Calculated properties

(01-11)-oriented Tl2TiF6 surface (P-3m1, trigonal), top layer 2 F, then F by DFT (r2SCAN) -> specific surface energy 0.2 J/m2
ilmenite-type LiNbO3 (R-3, rhombohedral), oxygen self-interstitial, growth conditions giving the lowest defect formation energy by r2SCAN with HSE06 band edges -> E_form at the VBM (q = +4) -2.27 eV, E_form at the VBM (q = +3) -1.59 eV, E_form at the VBM (q = +2) -0.58 eV, E_form at the VBM (q = +1) 0.68 eV, E_form at the VBM (q = 0) 2.24 eV, E_form at the VBM (q = -1) 5.86 eV
Zn2SnSiP4 (I-4, tetragonal), aluminum atom occupying a silicon lattice site, growth conditions giving the lowest defect formation energy by r2SCAN with HSE06 band edges -> E_form at the VBM (q = 0) 0.91 eV, E_form at the VBM (q = -1) 0.95 eV
Ag2BeGeSe4 (I-4, tetragonal), selenium vacancy, growth conditions giving the lowest defect formation energy by r2SCAN with HSE06 band edges -> E_form at the VBM (q = +2) 0.98 eV, E_form at the VBM (q = +1) 1.19 eV, E_form at the VBM (q = 0) 1.58 eV, E_form at the VBM (q = -1) 3.18 eV, E_form at the VBM (q = -2) 4.51 eV
sulvanite Cu3NbTe4 (P-43m, cubic), magnesium atom occupying a copper lattice site by r2SCAN+rVV10 with HSE06 band edges (remark: further charges may be stable) -> unpaired electron count at charge +1 0.00, unpaired electron count at charge 0 1
(0 1 0)-oriented Ga2AlAsTe3 surface (Cm, monoclinic), top layer Ga2AlAsTe3, then Ga2AlAsTe3, from the bulk band edges by r2SCAN+rVV10 -> IP 4.7 eV
Sc0.5In0.5NbO4 (P2/c, monoclinic), random-alloy phase by hybrid DFT (HSE06) -> energy gap E_g from the VBM to the CB valley at k ≈ (0.44, 0, 0.47) 5.31 eV, energy gap E_g from the VBM to the CB valley at k ≈ (0.49, 0.5, 0.25) 5.40 eV, energy gap E_g from the VBM to the CB valley at k ≈ (0.37, 0, 0.05) 5.44 eV, energy gap E_g from the VBM to the CB valley at k ≈ (0.49, 0.31, 0.03) 5.45 eV, band gap to the lowest conduction band at (0.5, 0, 0) on the Brillouin zone boundary 5.49 eV
(11-20)-oriented SrGa3(BO3)4 surface (R32, rhombohedral), top layer O, then 2 O and Ga by DFT (r2SCAN) -> workfunction 6.2 eV
RbBe2P3O10 (C2/c, monoclinic), copper atom occupying a beryllium lattice site by r2SCAN with HSE06 band edges -> (+/0) donor level above the valence band 1.08 eV, (+/0) donor level below the conduction band 6.52 eV, (0/−) acceptor level above the valence band 4.33 eV, (0/−) acceptor level below the conduction band 3.27 eV
YAlO3 (Cmcm), (110) surface, ending in AlO over Y2AlO3 by DFT (r2SCAN) -> computed E_g(surface) 4.28 eV
Ba5Ru2O9(O2) (C2/c, monoclinic), (0 0 1)-oriented surface, top layer half a plane of O, then Ba and O, from the bulk band edges by DFT (r2SCAN) -> CBM depth below vacuum 1.5 eV
ferroelectric orthorhombic HfO2, tungsten atom occupying a hafnium lattice site by DFT (r2SCAN) (remark: some electrons of W_Hf(-4) may be the host's own) -> (3−/4−) transition level above the valence band 4.59 eV
Sr2ZnSbP (P21/m), Zn vacancy by r2SCAN+rVV10 with HSE06 band edges (remark: further charges may be stable) -> unpaired electron count at charge +2 0.00, unpaired electron count at charge 0 0.00, unpaired electron count at charge -1 1, unpaired electron count at charge -2 0.00
β-Li3TaO4, fluorine atom occupying an oxygen lattice site, 8f (0.2, 0.12, 0.37), growth conditions giving the lowest defect formation energy by r2SCAN with HSE06 band edges (remark: further charges may be stable) -> E_form at the VBM (q = +1) -3.51 eV, E_form at the VBM (q = 0) 0.99 eV, E_form at the VBM (q = -1) 6.49 eV
KTi2H2F11 (P-1), (001) surface, ending in F over K by DFT (r2SCAN) -> specific surface energy 0.1 J/m2
(0 0 1)-oriented Y2MgZn4 surface (C2/m, monoclinic), top layer half a plane of Mg, then Y by DFT (r2SCAN) -> workfunction 3.5 eV
Mg4SnSe6 (Cc, monoclinic), tin vacancy, growth conditions giving the lowest defect formation energy by r2SCAN+rVV10 with HSE06 band edges (remark: further charges may be stable) -> E_form at the VBM (q = -4) 9.87 eV
VRuAs (F-43m, cubic), sulfur atom occupying an arsenic lattice site, growth conditions giving the lowest defect formation energy by r2SCAN with HSE06 band edges (remark: further charges may be stable) -> defect formation energy at mid-gap 1.58 eV
Cs4Mg3H10 (Cmce, orthorhombic), strontium atom occupying a cesium lattice site, Wyckoff site 8f, x = 0, y = 0.05, z = 0.36, chemical potentials fixed by the decomposition phases by r2SCAN with HSE06 band edges (remark: further charges may be stable) -> defect formation energy at mid-gap -0.08 eV
HfZrO4 (Pc, monoclinic), gallium–strontium complex (Ga_Hf–Sr_Hf), ordered alloy structure by hybrid DFT (HSE06) (remark: the host may rearrange around Ga_Hf–Sr_Hf(-1)) -> (−/3−) transition level above the valence band 1.81 eV, (−/3−) transition level below the conduction band 3.77 eV
Ba2HfTiO6 (P4mm, tetragonal), titanium vacancy, growth conditions giving the lowest defect formation energy by r2SCAN with HSE06 band edges (remark: further charges may be stable) -> defect formation energy at mid-gap 2.66 eV
(3 1 1)-oriented spinel MgIn2O4 surface (Fd-3m, cubic), top layer half a plane of In, then 3 O, from the bulk band edges by hybrid DFT (HSE06) -> CBM depth below vacuum 3.6 eV
La2YRhO6 (P2_1/c, monoclinic), nitrogen atom occupying an oxygen lattice site, Wyck. 4e, frac. coords [0.37, 0.21, 0.06] by DD-RSH-CAM -> (+/0) donor level above the valence band 1.56 eV, (+/0) donor level below the conduction band 3.39 eV, (0/−) acceptor level above the valence band 2.13 eV, (0/−) acceptor level below the conduction band 2.81 eV
(1 0 1)-oriented Sr2Pt2Cd surface (Immm, orthorhombic), top layer Cd, then Sr by DFT (r2SCAN) -> workfunction 3.2 eV